Computed values

Formula; Case; Theory; Remark; Metastable (4+/3+) level relative to the valence band maximum [eV]; Metastable (4+/3+) level's depth below the conduction band minimum [eV]
rhombohedral perovskite LAO; Hf–N complex (HfAl–NO); hybrid DFT (HSE06); "Hf_Al–N_O(+4) has rearranged away from the named sites; Hf_Al–N_O(+4) may not be converged"; 1.13; 4.33